DFT results

Formula & Symmetry & Functional & Bulk modulus [GPa] \\
\hline
Ho$_{2}$GeO$_{5}$ & P2$_{1}$/c & DFT-r2SCAN & 130 \\